Computed values

Task: estimate the DFT-HSE06 result for SnBaLi2Te2Se2 in No. 42.
Answer: theoretical lowest direct bandgap 1.804 eV

Q: What does DFT-HSE06 give for AgYO2 in No. 194 (under an applied pressure of 12 GPa)?
A: The theoretical lowest direct bandgap is 4.297 eV.

Q: What does DFT-HSE06 give for 8H-zinc sulfide (under an applied pressure of 12 GPa)?
A: The theoretical lowest direct bandgap is 3.962 eV.
As measured, ZnS (8H, P63mc) at ambient pressure has a band gap of 3.83 eV.

Task: estimate the AK13 result for AlZnSbTe in No. 160 (-2% uniaxial strain parallel to [1-100]).
Answer: theoretical lowest direct bandgap 2.062 eV